crystal & space group & case & method & remark & result & measured \\
\hline
tetragonal Ta-W compound Ta$_{8}$W & I4/mmm, no. 139 & - & r2SCAN+rVV10 & - & formation energy from the elements -0.02 eV/atom & - \\
tetragonal sodium nickel germanide NaNi$_{5}$Ge$_{3}$ & P4/mmm, no. 123 & - & r²SCAN & - & shear elastic modulus 42 GPa; E 114 GPa & - \\
CaLa2SnO6 & P21/c & (010) surface & r²SCAN & on (010), next to Ca, La and O & activation barrier E$_{a}$ for dissociative adsorption of H$_{2}$(g) calculated with the r2SCAN functional 0.1 eV; H$_{2}$ dissociation barrier relative to the adsorbed molecule at the r2SCAN level 0.23 eV; DFT-r2SCAN transition-state energy for bond cleavage in H$_{2}$ 0.10 eV; r2SCAN energy of H$_{2}$ fragments coadsorbed on neighboring sites -0.35 eV & - \\
CoF2 & Fm-3m & - & r2SCAN+U & - & shear elastic modulus 50 GPa; E 133 GPa & CoF2 (rutile, P42/mnm): shear modulus = 37.71 GPa (298 K, Hill average from single-crystal elastic constants, ultrasonic pulse) \\
orthorhombic W-Ru-Os compound WRu$_{2}$Os & Ama2, no. 40 & - & r²SCAN & - & crystallographic density D$_{x}$ 16.86 g/cm³; decomposition energy (negative if stable) -1 meV per atom; crystal binding energy relative to isolated atoms 7.22 eV/atom; electronic DOS g(E$_{F}$) 0.93 per eV per atom & - \\
triclinic Li$_{7}$Ba$_{6}$Cu$_{3}$MgGe$_{4}$Si$_{2}$S$_{24}$ & P1, no. 1 & - & r²SCAN & - & volume per atom 23.1 Å³ per atom & - \\
RbY2CuS4 & Cmcm & - & r²SCAN & - & volume per atom 23.4 Å³ per atom & - \\
hexagonal InTa$_{8}$W$_{6}$Si$_{14}$N$_{35}$ & P$\bar{6}$, no. 174 & - & GGA-PBEsol & - & percentage area of the main crystallographic form in the equilibrium habit 97 %; equilibrium morphology flatness 48.94; elongation of the Wulff polyhedron 1; sphericity Ψ of the equilibrium particle shape 0.17 & - \\
hexagonal gallium rhodium oxide GaRhO$_{3}$ & P6$_{3}$/mmc, no. 194 & - & r²SCAN & - & crystallographic density D$_{x}$ 7.05 g/cm³; decomposition energy (negative if stable) -12 meV per atom; crystal binding energy relative to isolated atoms 4.86 eV/atom & - \\
(31$\bar{4}$2)-oriented rhombohedral Fe-Al compound Fe$_{3}$Al$_{13}$ surface & R3c, no. 161 & no spin & r²SCAN & - & surface energy 1.51 J m-2 & - \\
orthorhombic scandium manganese boride ScMn$_{2}$B$_{4}$ & Immm, no. 71 & - & r²SCAN & - & max. atomic moment 2.55 Bohr magnetons; spontaneous magnetization 0.00 T; Fermi-level spin polarization magnitude 0.00 %; energy of the lowest non-ferromagnetic order relative to the ferromagnetic state -14 meV per magnetic atom & - \\
Ti5Os4 & R-3 & - & r²SCAN & - & max. atomic moment 1.15 Bohr magnetons; spontaneous magnetization 0.00 T; Fermi-level spin polarization magnitude 0.00 %; energy of the lowest non-ferromagnetic order relative to the ferromagnetic state -14 meV per magnetic atom & - \\